First-principles data

HSE06 predicts that As substituting for Se (site 1 of 3) in La3AgSiSe7 (space group P63) (1 in 28) has a calculated widest gap near the Fermi level of 1.523 eV, a calculated gap between filled and empty levels of 0.799 eV, a net spin moment of the cell of 1 μB and a largest spin moment on one atom of 0.313 μB.
HSE06 gives the (110) surface plane of Mg2ZnO3 (space group Cmc2_1) (slab thickness = 9.8 Å) a calculated band gap of 4.17 eV.
PBEsol predicts that the (11-20) surface plane of AlB3As4 (space group R3m) (slab thickness = 8.7 Å) has a surface energy of 0.95 J/m2.
r2SCAN+D3(BJ) predicts that the (100) surface of In3P2As (space group C2) (18.9 Å film) has an electron affinity of 4.12 eV.
PBEsol gives Br substituting for Te (site 3 of 3) in Zr5Te6 (space group P-3m1) (1 in 18) a substitution energy of 0.17 eV.
PBEsol predicts that KMo3Te3 (space group P6_3/m) has a shear modulus (Hill average) of 19.16 GPa, a Young's modulus (Hill average) of 47.71 GPa, an elastic constant C11 of 34.00 GPa, an elastic constant C12 of 14.47 GPa, an elastic constant C13 of 14.53 GPa and an elastic constant C33 of 192.5 GPa.
N12 predicts that CaCu3PdZn2 (space group Fmm2) has a density of states within about 0.4 eV of the Fermi level of 0.344 states/eV per atom and an energy of mixing from CaCu4Zn2 and CaPd4Zn2 in the I4/mmm structure of -30.73 meV/atom.
HSE06 gives the (11-20) surface plane of CoNiCu2 (space group P-6m2) (slab thickness = 6.2 Å) a work function of 4.21 eV.
r2SCAN+rVV10 predicts that Mo incorporated on the Mg sublattice in MgTa2O6 (space group P4_2/mnm) (on 1 of 4 sublattice sites) (remark: doubtful: differences from other cells or methods may come from unequal k-meshes, smearings or other settings) has a largest spin moment on one atom of 1.360 μB.
RS-DDH predicts that Au incorporated on the vanadium sublattice in MgVO3 (space group Cmcm) (25% Au doping) has a calculated widest gap near the Fermi level of 3.673 eV, a calculated gap between filled and empty levels of 3.673 eV, a net spin moment of the cell of 2 μB and a largest spin moment on one atom of 0.997 μB.
PET-OMat-S (machine-learned potential) gives Hf3Ni2Si2Ge2 (space group Cm) a volume of 15.7 Å³/atom.
HSE06 predicts that Cu3SbS4 (space group P-43m) (remark: doubtful: it includes the strain energy of another functional's geometry) has an energy of formation of -0.29 eV/atom. When Cu3SbS4 (I-42m) is measured, the formation enthalpy is -200 kJ/mol (298 K, EMF).
r2SCAN+rVV10 gives the (100) surface plane of MoPd3 (space group I4/mmm) (slab thickness = 7.7 Å) a density of states within about 0.2 eV of the Fermi level of 0.941 states/eV per atom.
PBE0 predicts that Re incorporated on the Ta sublattice (site 2 of 2) in anosovite-type Ta3N5 (on 1 of 18 sublattice sites) has a calculated gap between filled and empty levels of 1.818 eV, a net spin moment of the cell of 2 μB and a largest spin moment on one atom of 0.981 μB.
PBEsol predicts that a neutral Au antisite on the Zr site in Heusler ZrAu2In (space group Fm-3m) (32-atom supercell, elemental reference states) has a defect formation energy of 2.10 eV.
HSE06 gives ordered Mg2.5Zn0.5N2 (space group Pmmn) a calculated widest gap near the Fermi level of 2.054 eV and a calculated gap between filled and empty levels of 2.054 eV.
PET-MAD-S 1.6 (machine-learned potential) predicts that Zn incorporated on the In sublattice (next to 3 Cu, 6 In and 2 Ni) in NiCuIn3 (space group P3m1) (on 1 of 18 sublattice sites) has a substitution energy of 0.01 eV.
r2SCAN gives Co incorporated on the Ni sublattice (10-fold site) in PtPd3Ni4Si8 (space group Pm) (on 1 of 8 sublattice sites) a substitution energy of -0.04 eV.
r2SCAN gives MgY2Al (space group P4/mmm) a density of states within about 0.4 eV of the Fermi level of 0.656 states/eV per atom.
PBEsol predicts that the (100) surface plane of LaCuAuGe2 (space group I-4m2) (slab thickness = 4.3 Å) has a surface energy of 1.24 J/m2.
r2SCAN gives neutral C in an interstitial position in Mg14YSn (space group Amm2) (supercell of 32 atoms) a density of states within about 0.4 eV of the Fermi level of 0.391 states/eV per atom.
vdW-DF3-opt2 gives the (110) surface plane of CaSc4Pd5 (space group P4/mmm) (slab thickness = 9.4 Å) a work function of 3.65 eV.
PBEsol gives Sc incorporated on the Ti sublattice (next to 4 Cu and 4 Ru) in Ti4Ru3Cu (space group Pmmm) (on 1 of 16 sublattice sites) a substitution energy of 0.17 eV.
PBEsol gives a neutral missing Ru atom (next to 6 Al, 2 Nb and 6 Ru) in NbRu5NiAl5 (space group I-4m2) (24-atom supercell, elemental reference states) a defect formation energy of 1.84 eV.